Computed values

rev-vdW-DF2 run on trigonal HfZrSbAs (space group #164) finished: DOS within ~0.2 eV of E_F = 0.263 states/eV per atom